Compound, System, Method, Remark, O–Si bond length [Å], O–Si(ads) bond length [Å], Acceptor···H separation in the H bond accepted from O–H [Å]
α-quartz SiO2(10-10) bearing 7.6 vicinal Si-OH per nm², "surface O atom (bonded to Si, and to Si of the adsorbate; accepting an H bond from O; 0.2 Å below the adsorbate-free surface's top heavy atom) beside the adsorbed product of the step O-H* + SiH3(NiPr2) → O-SiH3* + HNiPr2, coverage 0.76 × 10¹⁴ cm⁻²", r²SCAN+rVV10, the product may have lower forms, 1.63, 1.67, 1.78